First-principles data

At the HSE06 level, CsSmGeS4 in P212121 shows a clamped-ion dielectric permittivity ε(∞) of 4.36, an index of refraction of 2.09, a birefringence of 0.217, a reflectance in the transparent region below the gap of 0.124 and an electronic polarizability αe of 24.4 Å³ per formula unit. According to HSE06, Pb2B2O5 in P1 has a clamped-ion dielectric permittivity ε(∞) of 3.99, an index of refraction of 2.00, a birefringence of 0.078, a reflectance in the transparent region below the gap of 0.111 and an electronic polarizability αe of 14.5 Å³ per formula unit.